Computed values

- 4H-SiC (P63mc), Pd on Si's site, 4H polytype, hexagonal (h) Si site, charge -1, 3 unpaired electrons, no free-carrier scattering, 1e20 defects/cm³, 300 K, relaxation-time approximation: PBEsol (partly with r2SCAN force constants) + T-matrix and Boltzmann transport (remark: the same calculation in r2SCAN missed its lab check on dopants that give free carriers; the defect's scattering is probably a little low; leaves out scattering by the defect's spin or reorientation; from a small supercell, whose images affect the defect strongly) 50% accumulation frequency of the lattice thermal conductivity 2.6 THz, phonon mean free path at 50% cumulative thermal conductivity 600 nm